Simulation summary

rhombohedral HgZn2S2Se (11-20) surface (R3m, rhombohedral), 5.9 Å thick film | DFT-PBEsol | calculated minimum direct energy gap 1.790 eV
Cs2RbScF6, (110) film, thickness ≈ 13 Å, indices referred to the ordered cell, Br substituted for the outermost F | DFT-HSE06 | calculated band gap E_g 3.25 eV
NaTlO (Pmmn), Pb substituting for Tl, 1 in 8 | AM05 (remark: doubtful: the moment doesn't fit the electron count, so bands are partly filled on this k-mesh) | cell spin magnetic moment 0.557 μB | largest on-site spin moment 0.137 μB
monoclinic YBiO4 (001) surface (P2/c, monoclinic), 8.2 Å thick film | mTASK | ionisation energy 7.39 eV
trigonal HfZrSSe3 (P-3m1, trigonal), Sc_Hf center, 1 of 8 replaced | HSE06+D3(BJ) (remark: doubtful: it includes the strain energy of another functional's geometry) | substitutional energy 0.38 eV
rhombohedral CdHgO2 (11-20) surface (R-3m, rhombohedral), 5.2 Å thick film | DFT-HSE06 | ionisation energy 6.16 eV
orthorhombic ScHfPt (Pnma, orthorhombic), neutral V_Pt center, supercell of 24 atoms | DFT-r2SCAN | mean radial shift ⟨Δr⟩ of the defect's first neighbours (negative if inward) -0.023 angstrom | max. displacement of host atoms 0.422 angstrom
Ag2CrGaF8 (Cmmm), neutral F vacancy (next to 1 Ga), 24-atom cell, from the pure elements | DFT-r2SCAN | formation enthalpy 5.07 eV
Au6Si (P4/mmm) | HISS | density of states N(E) averaged over approximately E_F ± 0.4 eV 0.258 states/eV per atom
trigonal Hf3TaS7Se (P3m1, trigonal) | HSE06+D3(BJ) (remark: doubtful) | density of states N(E) averaged over approximately E_F ± 0.4 eV 0.163 states/eV per atom
orthorhombic TiMnPdCd (Pmmm, orthorhombic) | DFT-PBEsol (remark: doubtful) | density of states N(E) averaged over approximately E_F ± 0.4 eV 0.832 states/eV per atom | spin polarisation near the Fermi level -43.34 % | largest on-site spin moment 2.430 μB
triclinic Cs3YF6 (P-1, triclinic), Cl_F center (site 1 of 3), 1 of 18 replaced | DFT (LDA) | calculated widest gap in the density of states around E_F 5.438 eV | calculated occupied-unoccupied gap 5.438 eV